Simulation summary

Formula, Space group, Case, Method, Shear modulus G at small strain [GPa]
SiC, F-43m, "in shear on (001) along [100], other stresses relaxed", r²SCAN, 263